Computed values

DFT-r2SCAN gives the (11-21) surface of BaPt3Au2 (P6/mmm) (ending in half a plane of Pt over BaPt2Au2) an outward relaxation of surface Pt atoms relative to the slab center of -0.44 angstrom.

DFT-r2SCAN predicts that a (001) slab of GeMnSr (P4/nmm) (Sr termination above Ge) has an outward relaxation of surface Sr atoms relative to the slab center of 0.02 angstrom.

DFT-r2SCAN gives the (001) surface of Sr2ZnRuO6 (C2/m) (ending in half a plane of Zn over O) an outward relaxation of surface Zn atoms relative to the slab center of -0.58 angstrom.

DFT-r2SCAN predicts that a (010) slab of MgNb3O8 (Cm) (MgNb3O8 termination above MgNb3O8) has an outward relaxation of surface Mg atoms relative to the slab center of -0.01 angstrom.

DFT-r2SCAN predicts that a (10-10) slab of Au2Th (P6/mmm) (Au termination above Th) has an outward relaxation of surface Au atoms relative to the slab center of -0.01 angstrom.

DFT-r2SCAN gives a (001) slab of PdPtSr (Imma) (half a layer of Pd termination above Sr) an outward relaxation of surface Pd atoms relative to the slab center of -0.21 angstrom.

DFT-r2SCAN gives a (111) slab of B32 AlLi (Li termination above Al) an outward relaxation of surface Li atoms relative to the slab center of 0.17 angstrom.

r2SCAN+rVV10 gives the (01-15) surface of Ba3V2Se8 (R-3m) (ending in 3 Se over Se) an outward relaxation of surface Se atoms relative to the slab center of 0.03 angstrom.